DFT results

La2Fe2Co15 in R-3m, No. 166 was studied in r2SCAN, where its shear modulus equals 47 GPa and its Young's modulus equals 127 GPa. Li9V5Si2O16 in P-1, No. 2 was studied in r2SCAN+U, where its volume equals 8 Å³/atom. The (10-14) facet of LuBi(BO3)2 in R-3, No. 148 was studied in r2SCAN, where its surface energy equals 0.6 J/m2. KSi2O4(OH) in C2/m, No. 12 was studied in r2SCAN, where its electronic permittivity equals 2.26, its lowest optical vibration at Γ equals 53 cm⁻¹ and its highest vibration at Γ, with the longitudinal shift equals 1940 cm⁻¹. Within r2SCAN+rVV10, MgB2O4 in Pbcn, No. 60 is found to have a shear modulus of 26 GPa and a Young's modulus of 71 GPa. Within r2SCAN+rVV10, Cs2TlYBr6 in Fm-3m, No. 225 is found to have a shear modulus of 5 GPa and a Young's modulus of 15 GPa. Within r2SCAN+U, β-NaMnO2 is found to have a shear modulus of 71 GPa and a Young's modulus of 173 GPa. Fe3GaGe2 in P6/mmm, No. 191 was studied in r2SCAN, where its density equals 7.29 g/cm³, its energy above competing phases equals 1 meV/atom, its cohesive energy equals 4.18 eV/atom and its states at Fermi level equals 0.30 per eV per atom. Within r2SCAN, ordered Sn0.5Ge0.5S2 in I-4, No. 82 is found to have a density of 3.33 g/cm³, an energy above competing phases of 40 meV/atom and a cohesive energy of 3.57 eV/atom. pyrite-type PdN2 was studied in r2SCAN, where its density equals 7.02 g/cm³, its energy above competing phases equals 429 meV/atom, its cohesive energy equals 4.13 eV/atom and its states at Fermi level equals 0.04 per eV per atom. Within r2SCAN, TlGaSe2 in I4/mcm, No. 140 is found to have an energy to give off solid Se of 1.36 eV per Se atom and a mass that the first step gives off as Se of 36.6 %. FeCo3Ni3 in R3, No. 146 was studied in r2SCAN, where its lead of parallel spins with both orders on one structure equals 131.3 meV per magnetic atom, its change of the lead of parallel spins for each 1% more volume equals -0.60 meV per magnetic atom, its excess volume of parallel spins over the opposed order equals -0.42 % and its size of the moments with parallel spins over that in the opposed order equals 1.11.